crystal; space group; system; theory; conduction-band DOS effective mass from HSE06 [mₑ]
Ca7CdNb16O32; Cm; carriers: electrons; HSE06 with spin-orbit coupling where it matters, at 300 K; 3.46
ordered Mg0.75Hg0.25O; Pm-3m, #221; -; HSE06 with spin-orbit coupling where it matters, at 300 K; 0.22